DFT results

We ran r²SCAN+rVV10 on triclinic C8H6ClN3O2S4 (P-1, #2) and found that its nearest-neighbour C–H distance is 1.09 Å, its nearest-neighbour C–N distance is 1.16 Å, its nearest-neighbour C–O distance is 1.23 Å, its C–C nearest-neighbor distance is 1.41 Å, its nearest-neighbour O–S distance is 1.52 Å and its nearest-neighbour N–S distance is 1.62 Å.
We ran r²SCAN+rVV10 on AuSnTe (P3m1) and found that its nearest-neighbour Au–Sn distance is 2.80 Å and its nearest-neighbour Au–Te distance is 2.87 Å.
We ran r²SCAN+rVV10 on orthorhombic Ba2BeNpSe5 (Cmc21, #36) and found that its nearest-neighbour Be–Se distance is 2.16 Å, its nearest-neighbour Np–Se distance is 2.75 Å and its nearest-neighbour Ba–Se distance is 3.17 Å.
When Sr2Pd3In6 (P-62m) is calculated with r2SCAN, the nearest-neighbour Pd–In distance is 2.68 Å and the nearest-neighbour Sr–In distance is 3.41 Å.
When tetragonal K4Cu3Cl10 (I4/mmm, #139) is calculated with r2SCAN, the nearest-neighbour Cu–Cl distance is 2.38 Å and the nearest-neighbour K–Cl distance is 3.14 Å.
When trigonal Sc3NiPd2 (P-3m1, #164) is calculated with r2SCAN, the nearest-neighbour Sc–Pd distance is 2.75 Å and the nearest-neighbour Sc–Ni distance is 2.76 Å.
When γ-platinum dibismuthide is calculated with r²SCAN+rVV10, the nearest-neighbour Pt–Bi distance is 2.74 Å.
We ran r²SCAN+rVV10 on SbKr3F11 (P-1) and found that its nearest-neighbour Kr–F distance is 1.81 Å and its nearest-neighbour Sb–F distance is 1.89 Å.
We ran r2SCAN on orthorhombic ScVSb (Pnma, #62) and found that its V–V nearest-neighbor distance is 2.68 Å, its nearest-neighbour V–Sb distance is 2.77 Å and its nearest-neighbour Sc–Sb distance is 2.92 Å.
When NiSiSe (Pca21) is calculated with r2SCAN, the nearest-neighbour Ni–Si distance is 2.30 Å and the nearest-neighbour Si–Se distance is 2.37 Å.
When Y3Ni2Rh7 (R-3m) is calculated with r2SCAN, the nearest-neighbour Ni–Rh distance is 2.50 Å, the Rh–Rh nearest-neighbor distance is 2.60 Å, the nearest-neighbour Y–Ni distance is 3.01 Å and the nearest-neighbour Y–Rh distance is 3.01 Å.
When Ta2Nb2Pd (Fmmm) is calculated with r2SCAN, the nearest-neighbour Nb–Pd distance is 2.76 Å and the Ta–Ta nearest-neighbor distance is 2.83 Å.
When Sc4GePSe2 (P2/m) is calculated with r2SCAN, the nearest-neighbour Sc–P distance is 2.65 Å, the nearest-neighbour Sc–Ge distance is 2.66 Å and the nearest-neighbour Sc–Se distance is 2.78 Å.
We ran r²SCAN+rVV10 on monoclinic La6Sb3AsSe2 (C2/m, #12) and found that its nearest-neighbour La–As distance is 3.08 Å, its nearest-neighbour La–Se distance is 3.12 Å and its nearest-neighbour La–Sb distance is 3.19 Å.
We ran r2SCAN on MgPdAg14 (Amm2) and found that its Ag–Ag nearest-neighbor distance is 2.86 Å and its nearest-neighbour Mg–Pd distance is 2.87 Å.
When Sr2Rh3IrSb4 (P-4m2) is calculated with r2SCAN, the nearest-neighbour Rh–Sb distance is 2.63 Å, the nearest-neighbour Ir–Sb distance is 2.66 Å and the nearest-neighbour Sr–Sb distance is 3.47 Å.